Calculated properties

At the r2SCAN ΔSCF on r2SCAN+rVV10 geometries level, a Si atom (in C3H9Si; bonded to 3 C, and to F of the surface) of reacted SiHMe3 (split into C3H9FSi (with F from the slab, with no bond to the surface) and H (on Si)) on (2×1)-reconstructed Si(100) surface with each dimer atom capped by one F (surface coverage 0.85 nm⁻²) (remark: not checked against measurements; other products may be lower) shows a core-level Si 2p3/2 binding-energy shift (relative to Si bonded to H and 3 C in gaseous SiHMe3) of 1.12 eV, an initial-state part of the Si 2p3/2 shift (relative to Si bonded to H and 3 C in gaseous SiHMe3) of 1.99 eV and a final-state (screening) part of the Si 2p3/2 shift (relative to Si bonded to H and 3 C in gaseous SiHMe3) of -0.87 eV. According to HSE06 ΔSCF on r2SCAN+rVV10 geometries, a surface O atom (bonded to 2 Hf, and to C of the adsorbate; level with the adsorbate-free surface's top heavy atom) beside intact adsorbed hexafluoroacetylacetone (enol) on bare monoclinic HfO2(-111) (coverage 0.76 per nm²) (remark: its lab check passed, but had no case like this; at best metastable, as a reacted form is lower) has an O 1s core ionization energy (relative to the vacuum level of the surface with no adsorbate, calibrated using one experimental peak) of 537.14 eV and an O 1s binding energy shift relative to the substrate peak of 1.66 eV. According to CCSD(T)//ωB97X-D3(BJ), the formation of SiHCl₂SiHCl₂ from SiH₂Cl₂ and SiCl₂ via gas-phase insertion has a molar reaction enthalpy ΔrH at T = 298 K of -131.5 kJ/mol. According to r2SCAN + defect scattering theory, Pᵢ in titanium silicide TiSi₂ (space group Fddd) (a < b < c) (remark: not checked against measurements; a host atom left its site as it relaxed) has an orientationally averaged specific residual resistivity (dilute limit) of 11.0 μΩ cm per at.%, a dilute-limit defect resistivity per at.% for current along a of 9.33 μΩ cm per at.%, a residual resistivity increase per at.% of defects along [010], dilute limit of 12.3 μΩ cm per at.% and a specific residual resistivity along the c axis (dilute limit) of 11.4 μΩ cm per at.%. According to r2SCAN meta-GGA, an O atom (neighbours In at 2.13 Å (which has 6 O), In at 2.17 Å (6 O), In at 2.26 Å (6 O), In at 2.39 Å (5 O); 3.6 Å from the defect) at interstitial H (charge -1; as H on metal; nearest metals In at 1.9 Å, In at 2.0 Å, Ga at 3.0 Å, In at 3.1 Å and In at 3.4 Å) in amorphous In-Ga oxide (In:Ga = 3:1) (remark: not checked against measurements; a learned potential made the glass; usually not the lowest form at this charge; includes a lasting rearrangement of the glass; without the cell's charged background, about 0.2 eV higher per unit of positive charge; with the core hole its sign may differ) has an initial-state contribution to the O 1s binding energy shift from the average over O atoms in the defect-free film of 0.13 eV and an O 1s binding energy shift without final-state effects, relative to the same atom in the absence of the defect of 0.54 eV. At the r2SCAN with HSE06 band edges level, Ce_{Zr} in ferroelectric orthorhombic ZrO₂ (remark: the carriers may be the host's own; a charge may not be stable; a further charge may be stable; not checked against measurements) shows a highest stable charge q of 2 e. At the r2SCAN+rVV10 level, Hf(MeCp)2Me(OMe) adsorbed on bare β-Mo2N(001) (coverage 0.69 × 10¹⁴ cm⁻², molecular state) (remark: partly dissociated, with a bond stretched by over 18%; the surface is metastable, as it has a lower form; at best metastable, as a reacted form is lower in r2SCAN+rVV10) shows a largest change in C-C bond length on adsorption of 0.078 angstrom. At the scalar-relativistic LDA level, an isolated pair of neutral Ga and Tl atoms (lowest electronic state found, head-on collision, by centre-of-mass energy) (remark: not checked against measurements) shows a turning-point distance for a collision energy of 300 eV of 0.921 angstrom, a turning-point distance for a collision energy of 1000 eV of 0.679 angstrom and a turning-point distance for a collision energy of 3000 eV of 0.501 angstrom. At the harmonic transition-state theory on optB88-vdW//rev-vdW-DF2 level, the reaction Mo(CH2CHCH2)Cp(CO)2* → Mo(cyclo[CCHCHCHCH])(CH2CHCH2)(CO)2* + H* on Mo(110) precovered with 2.9 CH2CHCH2 per nm² (surface cell area 1.75 nm²) (remark: the same calculation in rev-vdW-DF2 missed its lab check on clean surfaces' barriers; the layer rearranges into a higher form than its reference, and a lower one may exist; the search may have missed a lower arrangement of the layer; may be too fast, as any rise to the separated fragments isn't counted) shows a base-10 logarithm of the reaction probability per incident gas molecule at 300 °C, if not blocked by the layer of 0.0. According to ωB97M-V/C-PCM//B3LYP-D4, the aqueous cleavage of the Si-N bond of Si(NH2)2-NH in the ring Si(NH2)2NH(SiH2NH) (a cluster model of silicon nitride) by HF (3 further explicit waters, etchant at 1 mol/L, associative path) (remark: this method missed its lab check; the change with temperature is unreliable; probably overstates the barrier, as another protonated group would leave first; ωB97M-V's Si-N barriers are far below those from measured etch rates) has a log10(k_Eyring/s⁻¹) per bond at 80 °C with 1 mol/L etchant of 8.4. At the TASK on r2SCAN geometries level, P63mc 4H-SiC with 6.25% Sn occupancy of the C sublattice (3.0×10²¹ cm⁻³) (periodic supercell, dopant charge state q = 0, h site next to 4 Si, undoped r2SCAN cell parameters, site point group 3m, SOC not included) (remark: not checked against measurements; another form is close in energy, and other methods may prefer it; the doped cell is a semimetal) shows a valence band edge shift due to doping (lowest split component) of -0.343 eV, a weight of the lowest split VBM level in the spectral function of 69 %, a shift of the second-lowest VBM sublevel (doped − undoped) of 2.771 eV and a spectral weight of the second-lowest VBM-derived level of 10 %. According to rev-vdW-DF2, an ordered monolayer of the aminosilane C14H16F17NSi (O-H* + R-SiMe2(NMe2) → O-SiMe2R* + HNMe2, R = 1H,1H,2H,2H-perfluorodecyl) on α-quartz SiO₂(0001) surface with a geminal silanol density of 9.7 nm⁻² (1.95 molecules per square nanometre, with 2 in the computational cell) (remark: not checked against measurements) has an average reaction energy per adsorbate (uncoated surface and gas as reference, negative = favourable) of -1.11 eV and an area-normalized reaction energy with respect to the uncoated substrate and the vapor (negative values favorable) of -2.2 eV/nm². At the DFT (PBEsol) level, MgO in the rock-salt structure with Be occupying 2 of the 16 Mg sites in the cell (one quasi-random cell, (111) film clamped to the lattice of TiN, space group P1, pseudocubic axes a ≤ b ≤ c, single domain at 0 K and fixed strain) (remark: the same calculation in r2SCAN+rVV10 missed its lab check; r2SCAN+rVV10 misses the rise in permittivity seen in real (Be,Mg)O films) shows an isotropic average of the static dielectric tensor of 10.4, a static dielectric constant perpendicular to the film of 10.2, a total (electronic + ionic) dielectric constant along a of 10.1, a static dielectric constant along b of 10.2 and a total (ionic + electronic) dielectric constant in the c direction of 11.0. According to scalar-relativistic r2SCAN, the isolated neutral He–As diatomic system (lowest-energy state found, μ > 0 for As(δ+) polarity) has a μ at 2.2 Å separation of -0.68 D, a μ at 2.4 Å separation of -0.46 D, a μ at 2.6 Å separation of -0.31 D, a μ at 2.8 Å separation of -0.20 D and a μ at 3 Å separation of -0.13 D. At the HSE06 on r2SCAN+rVV10 geometries level, a 5-layer stack of InSe in AbbA BccB AbbA BccB AbbA stacking (stacking notation starts at the bottom, capitals mark anions) (remark: not checked against measurements) shows a conduction band minimum at Γ relative to the top vacuum level of -4.453 eV, a proportion of the conduction-band-edge state localised in layer 1 from the bottom of 13 %, a proportion of the conduction-band-edge state localised in layer 2 from the bottom of 24 %, a proportion of the conduction-band-edge state localised in layer 3 from the bottom of 27 %, a proportion of the conduction-band-edge state localised in layer 4 from the bottom of 24 % and a proportion of the conduction-band-edge state localised in layer 5 from the bottom of 13 %. According to ωB97X-D3(BJ), gaseous GeClI⁺ (doublet, cation of: chloroiodogermylene) has a ZPE of 0.053 eV. According to ωB97X-D3(BJ), gaseous RhH(CO)4⁺ (doublet, cation of: tetracarbonylhydridorhodium) has a ZPE of 1.096 eV. At the DFT-LDA level, a (110) superlattice of rock-salt MgO and BeO (2 and 2 cation planes in turn, stress-free, space group P1, pseudocubic axes a ≤ b) (remark: not checked against measurements; the rock-salt cell is probably only metastable) shows a unit-cell dimension a of 4.050 angstrom, a cell length b of 4.052 angstrom, a c-axis length of 4.228 angstrom, a formula-unit volume of 17.28 Å^3 and a max. cell-angle deviation from 90° of 3.7 °. At the B2GP-PLYP-D3(BJ)//ωB97X-D3(BJ) level, the gas-phase dissociative electron attachment e⁻ + MoCpH(CO) → MoH(CO)⁻ + Cp (remark: not checked against measurements; a ground state's spin is unsure; spin-contaminated) shows a thermochemical reaction threshold ΔE(0 K) of 3.55 eV. According to B2GP-PLYP-D3(BJ)//ωB97X-D3(BJ), the gas-phase dissociative electron attachment e⁻ + tfac → CH3C(O)CHCCF3 + O⁻ (parent molecule: the neutral radical of the trifluoroacetylacetonato ligand) (remark: not checked against measurements) has a thermochemical reaction threshold ΔE(0 K) of 3.94 eV. At the ωB97M-V//ωB97X-D3(BJ) level, gaseous AsO (name: arsenic monoxide) (remark: not checked against measurements) shows a vertical ionization potential of 8.42 eV, an adiabatic ionization energy of 8.33 eV, a vertical electron affinity (VEA) of 1.16 eV, an electron affinity (adiabatic) of 1.28 eV and an anion vertical electron detachment energy (VEDE) of 1.38 eV. At the r2SCAN+rVV10 level, a SrTiO₃–LaAlO₃ perovskite superlattice with (111) orientation (2 and 2 cation planes in turn, stress-free, space group R3) (remark: not checked against measurements; functionals give different space groups) shows a mean aluminum–ligand distance of 1.909 angstrom, a min. Al bond length of 1.899 angstrom, an Al effective coordination number of 6, a largest deviation of Al from its ideal lattice site of 0.04 angstrom and a largest deviation of O from its ideal lattice site of 0.19 angstrom. According to RPBE ΔSCF on r2SCAN+rVV10 geometries, a surface W atom (bonded to 10 W, and to F of the adsorbate; level with the adsorbate-free surface's top heavy atom; one of 3 alike) beside reacted HF (split into F (on W) and H (on W)) on bare W(110) surface (surface coverage 0.88 nm⁻²) (remark: its lab check passed, but had no case like this; other products may be lower) has an EB(W 4f7/2) (EF = 0, calibrated to one experimental line) of 31.34 eV and a W 4f7/2 binding energy shift relative to the substrate peak of -0.05 eV. At the rev-vdW-DF2 level, CH₃NCHC(ads) on CoSi(100) with Co/Si termination shows a sum of net atomic Bader charges over the adsorbate of -1.59 e, an adsorbate-induced work function change, one adsorbate per 1.17 nm² of -0.62 eV and a highest-frequency harmonic mode of the adsorbate of 3001 1/cm.